Crystal	Case	Functional	Remark	Result
gaseous HCOCl	name: formyl chloride	ωB97M-V//ωB97X-D3(BJ)	-	ΔE for cation relaxation from the neutral equilibrium structure -0.19 eV
(2×1)-reconstructed Si(001) slab with the remaining surface sites capped by Cl atoms	reaction Br* + H* → HBr(g) (recombinative desorption) at the two atoms of one dimer (Si-Br and Si-H), lateral cell size 2.36 nm²	r²SCAN+rVV10	not checked against measurements	energy of reaction including desorption of the gaseous product 3.11 eV; reaction energy (to the adsorbed products, before desorption) 2.46 eV; energy cost of releasing the product molecule from the surface into the gas phase 0.65 eV
a single Ir adatom on α-cristobalite SiO2(101) with 4.9 NH2 per nm²	unreacted with the surface	r²SCAN+rVV10	this method missed its lab check; the surface is metastable, as it has a lower form	E$_b$ = E$_{slab}$ + E$_{atom}$ − E$_{slab}$+atom 3.04 eV
the reaction ScCl3* → ScCl2* + Cl* on Al/Sc-terminated Al3Sc(111)	-	rev-vdW-DF2	this method puts whole depositions too far uphill	reaction energy for separately adsorbed reactants and products 0.65 eV